Formula	System	Theory	Potential energy relative to the perfect crystal at 78.57 fs [eV]	Potential energy relative to the perfect crystal at 121.07 fs [eV]	Potential energy relative to the perfect crystal at 179.05 fs [eV]	Potential energy relative to the perfect crystal at 261.55 fs [eV]	Potential energy relative to the perfect crystal at 396.55 fs [eV]	Potential energy relative to the perfect crystal at 591.55 fs [eV]
Sb2Te3	recoiling Te atom, tetradymite structure, bonded to 3 Sb, 140-atom cell at 0 K, at r2SCAN+rVV10's lattice, kicked about 3° off [000-1], 121° from pointing at a bonded neighbour, on a line that passes 2.2 Å from the Sb atom 4.8 Å ahead, one trajectory after a recoil of 10.9 eV	r2SCAN molecular dynamics	5.92	5.85	8.43	8.58	7.12	6.86